Computed values

According to PBE0-D3(BJ)//ωB97X-D3(BJ), the WHCl4⁺ + H + 2e⁻ channel in electron ionization of gaseous WH2Cl4 (remark: not checked against measurements) has a reaction threshold energy from thermochemistry at 0 K of 10.02 eV.
According to CCSD(T)//ωB97X-D3(BJ), the gas-phase dissociative ionization e⁻ + CF3OCF3 → CF3O⁺ (much stretched) + CF3 + 2 e⁻ (parent molecule: bis(trifluoromethyl) ether) (remark: DFT may falsely share the charge between the ion's pieces) has a reaction threshold energy from thermochemistry at 0 K of 17.41 eV.